How well do first-principles methods describe CrB-type BaPb (Cmcm)?

Formation energy: calculated: PBEsol -0.637 eV/atom; AM05 -0.665 eV/atom; LDA -0.663 eV/atom | experiment: -150 kJ/mol, or -0.7773 eV/atom (formation enthalpy); -36 kcal/mol, or -0.781 eV/atom (formation enthalpy, 298 K)